DFT results

## reaction of the SiO2 model cluster Si(OH)3-OSiH3 with OH⁻ and N(CH3)4⁺ in water that breaks the Si–O bond, 3 additional explicit water molecules, 1 M preassociated etchant, associative pathway
r²SCAN-D4/SMD//B3LYP-D4 results
remark: this method missed its lab check; the change with temperature is unreliable
log10 of the Eyring rate constant per bond (s⁻¹) at 80 °C and 1 M preassociated etchant: 4.8

## wurtzite BeO containing 41.7 at.% magnesium relative to total cations, zero pressure, one Be28Mg20O48 SQS
HSE results
remark: not checked against measurements
unit-cell edge length a: 2.980 Å
c-axis lattice parameter: 4.571 Å

## Ta [Im-3m, no. 229], O_i migration, O2 pressure of 1 bar, dilute limit assumed, compound phases excluded
RPBE + harmonic transition-state theory on rescaled r²SCAN geometries and vibrations results
remark: the same calculation in r2SCAN missed its lab check on diffusivities; beyond the dilute limit, so only a formal value
log10 permeability in atoms/(m·s) at 100 °C: 49.9
log10 permeability in atoms/(m·s) at 400 °C: 35.6
log10 permeability in atoms/(m·s) at 800 °C: 29.0

## Al/F co-substituted tetragonal Hf0.5Zr0.5O2 of space group P42/nmc, with Al on 3.12% of cation sites and F on 1.56% of anion sites, zero pressure, one Zr16Hf15AlO63F SQS
r²SCAN results
remark: not checked against measurements; the tetragonal cell is distorted, and is tetragonal only on average
mean optical dielectric constant: 4.78

## oxygen vacancy in amorphous In–Ga–Zn–O (In:Ga:Zn = 1:1:2), model 3 (162 atoms/cell)
HISS + transition-state theory with r²SCAN prefactors results
remark: a learned potential made the glass; not checked against measurements
log10 D_eff [cm²/s] (T = 100 °C, E_F = CBM, trapping at q = 0): -24.8
log10 D_eff [cm²/s] (T = 200 °C, E_F = CBM, trapping at q = 0): -19.4
log10 D_eff [cm²/s] (T = 300 °C, E_F = CBM, trapping at q = 0): -15.9
log10 D_eff [cm²/s] (T = 400 °C, E_F = CBM, trapping at q = 0): -13.5

## reaction (MeCp)* → cyclo[C(CH2)CHCHCHCH]* + H* on Rh(111)
rev-vdW-DF2 results
d_TS(C-H), breaking bond: 1.42 Å
imaginary frequency of the transition state (magnitude, rigid slab): 744 1/cm
net Bader charge of the adsorbate at the transition state: -0.10 e
ZPE correction to E_a,fwd: -0.14 eV

## beta-ZrF4 (100), reaction Zr* + 4 F* + 2 SiH4(g) → Zr vacancy + ZrH2F2(g) + 2 SiH3F(g) at a top Zr atom (originally bonded to 6 F), lateral cell area of 1.54 nm²
HSE06-D3(BJ)//r²SCAN+rVV10 results
remark: r2SCAN+rVV10 missed its lab check on which materials etch
overall reaction energy per atom removed: 5.36 eV

## amorphous Al2O3 with 7.2 OH per nm², reaction [C2H5O]* + Hf(NMe2)4 → NMe2* + [C2H5O]Hf(NMe2)3 (Hf(NMe2)4 = tetrakis(dimethylamido)hafnium) at a full inhibitor layer of ethanol (bound by EtOH + OH* → C2H5O* + H2O; 5.4 per nm²), 1.11 nm² cell, gas at 10 Pa
transition-state theory on HSE06-D3(BJ)//r²SCAN+rVV10 results
remark: not checked against measurements; from a constrained structure, not a true saddle; in the adsorbed product the ligand only bridges to the surface; one patch of a glass that a learned potential made; the products lie above the transition state; the slab has a lower form; with estimated vibrations
log10 of the reverse rate constant in s⁻¹ at 250 °C: 9.4

## near-interface Si dangling bond backed by three O, SiO2 on Si(001), z = 3.1 Å into amorphous SiO2, with z = 0 at interface 1
HSE results
remark: one site in one model; one charge is only metastable; this method missed its lab check
thermodynamic transition level ε(0/-1) relative to the Si valence band maximum: 1.52 eV

## bilayer van der Waals heterostructure of SnSe2 on GaSe in the antiparallel AbbA BaC configuration, stacking sequence read from the bottom up, capital letters denote anions, lattice-matched by strain
rev-vdW-DF2 results
remark: not checked against measurements; sensitive to the choice of valence shells
perpendicular distance between facing atomic planes of neighbouring layers: 3.149 Å

## amorphous In-Ga-O with In:Ga = 1:1, O atom (neighbours Ga at 1.83 Å (which has 3 O), In at 2.15 Å (5 O), In at 2.20 Å (6 O); 2.89 Å from the defect) at an O vacancy (charge +1; the missing O was bonded to 3 Ga; nearest metals Ga at 1.9 Å, Ga at 2.2 Å, Ga at 2.2 Å, Ga at 3.3 Å and In at 3.3 Å)
HSE06 on r²SCAN geometries results
remark: a learned potential made the glass; it may ionize in a larger cell; this form is never the stable one in HSE06
s contribution to the local spin moment in the PAW sphere: 0.006 electrons
n_p↑ − n_p↓ within the atomic PAW sphere: 0.037 electrons

## amorphous InGaZnO4 cooled from the melt at 3 K/ps, In atom (bonded to 6 O at 2.12 to 2.26 Å), non-defective cell, melt-quench realization 1
LAK on r²SCAN geometries results
remark: such values missed their lab check, which had only other elements; a learned potential made the glass
¹¹⁵In C_Q: -141 MHz